At the HSE level, ordered ScAgAl0.25Ga0.75 [Imm2] (remark: doubtful: the cell and its end members may not have kept one structure) shows a mixing enthalpy with respect to P-6m2 ScAgGa and P-6m2 ScAgAl of -1.374 meV/atom.

According to HSE, Sc4Ag4Al3Ga [Imm2] (remark: doubtful: the cell and its end members may not have kept one structure) has a mixing enthalpy with respect to P-6m2 ScAgGa and P-6m2 ScAgAl of -1.227 meV/atom.